Calculated properties

Q: What does r2SCAN meta-GGA give for the (101) surface plane of CO₂ (carbon dioxide) [P4₂/mnm, No. 136]?
A: The E_surf is 0.05 J m-2.